Calculated properties

- titanium mononitride [#225], under [111] uniaxial tensile stress: r2SCAN (remark: past the first instability in r2SCAN) transverse strain along [1-10] at 17.5% tensile strain -2.9 %, transverse strain along [1-10] at 20% tensile strain -3.2 %, transverse strain along [1-10] at 22.5% tensile strain -3.3 %, transverse strain along [1-10] at 25% tensile strain -3.5 %, transverse strain along [1-10] at 27.5% tensile strain -3.6 %, transverse strain along [1-10] at 30% tensile strain -3.7 %
- OH(ads) on Mo(321), slab cell with a surface area of 1.11 nm²: rev-vdW-DF2 work function Φ at 0.9 nm⁻² 4.33 eV, average net Bader charge on each adsorbate at 0.9 nm^-2 -0.61 e, work function Φ at 3.6 nm⁻² 3.89 eV, average net Bader charge on each adsorbate at 3.6 nm^-2 -0.60 e, work function Φ at 5.4 nm⁻² 3.45 eV, average net Bader charge on each adsorbate at 5.4 nm^-2 -0.59 e
- a-Al$_{2}$O$_{3}$ (7.2 OH/nm²), reaction [C3H7O]* + Mo(CO)6 → [C3H7O]Mo(CO)5* + CO at a full inhibitor layer of isopropanol (bound by iPrOH + OH* → C3H7O* + H2O; 3.6 per nm²), lateral cell area 1.11 nm², under 10 Pa of gas: transition-state theory on optB88-vdW//r²SCAN+rVV10 (remark: not checked against measurements; one patch of a glass that a learned potential made; the slab has a lower form; with estimated vibrations) log10 of the net turnover frequency in s⁻¹ at 150 °C, neglecting competing reactions -14.1, log10 of the net turnover frequency in s⁻¹ at 250 °C, neglecting competing reactions -11.4, log10 of the net turnover frequency in s⁻¹ at 350 °C, neglecting competing reactions -9.6
- AlH(CH$_{3}$)$_{2}$Cl* + Cu* → Al(CH$_{3}$)$_{2}$Cl* + CuH* on Al-terminated θ-CuAl$_{2}$(001): harmonic transition-state theory on r²SCAN+rVV10//rev-vdW-DF2 (remark: the same calculation in rev-vdW-DF2 missed its lab check on barriers; an adsorbate has partly split; the surface itself rearranges) common logarithm of the rate constant of the forward reaction in s⁻¹ per site, at 200 °C and unit coverages 8.9, common logarithm of the rate constant of the forward reaction in s⁻¹ per site, at 300 °C and unit coverages 9.7, common logarithm of the rate constant of the forward reaction in s⁻¹ per site, at 400 °C and unit coverages 10.2
- MoO$_{2}$Cl$_{2}$_ad on the Si termination of tetragonal MoSi$_{2}$(112) already bearing O adatoms at an areal density of 12.1 nm⁻², slab cell with a surface area of 1.24 nm²: rev-vdW-DF2 (remark: the surface itself rearranges; an adsorbed state may be short-lived; it may split as it lands; the layer has a lower arrangement that the search missed; may include a further rebuilding of the surface) adsorbate net charge from Bader charge analysis -0.42 e, work function change upon adsorption, ΔΦ -0.21 eV, wavenumber of the stiffest harmonic adsorbate mode 1001 1/cm
- amorphous indium gallium zinc oxide with an atomic ratio of In:Ga:Zn = 3:1:2, In atom (with a share of the trapped electrons; neighbours O at 2.11, 2.13 and 2.25 Å; nearest metal Zn at 2.76 Å; 2.4 Å from the defect) at interstitial H (charge -1; as a hydroxyl; nearest metals Zn at 2.2 Å, In at 2.4 Å, In at 2.6 Å, In at 2.7 Å and Ga at 3.0 Å): r2SCAN (remark: not checked against measurements; a learned potential made the glass; metals trap two of the electrons, and in HSE06 such forms are almost never as stable as charge +1; without the cell's charged background, about 0.2 eV higher per unit of positive charge; with the core hole its sign may differ) initial-state chemical shift of the In 1s binding energy from its mean in the defect-free film -0.09 eV, initial-state indium 1s core-electron binding energy minus that of the same atom without the defect -0.05 eV
- SiCl4 adsorbed on bare β-Si3N4(10-10), coverage 0.76 per nm², intact: r²SCAN+rVV10 (remark: at best metastable, as a reacted form is lower in r2SCAN+rVV10) distortion energy of the surface on adsorption 0.25 eV, adsorbate distortion energy 0.19 eV, adsorbate-slab interaction energy, excluding deformation energies -1.24 eV, nonlocal dispersion contribution to the adsorption energy -0.35 eV, change in zero-point energy upon adsorption 0.02 eV, maximum adsorbate vibrational wavenumber (harmonic approximation) 671 1/cm
- silicon, substitutional hydrogen dopant: HSE06 (remark: not converged with the cell's size; this method missed its lab check) transition level ε(1+/0) measured from the VBM 0.28 eV, donor ionization energy (1+/0) 0.87 eV; vs measured: Si (Fd-3m): defect level below the conduction band 0.16 eV (for H, donor, DLTS), defect level below the conduction band 175 meV (single crystal, for H, donor (0/+), bond-centred H, electron emission activation energy, Laplace DLTS)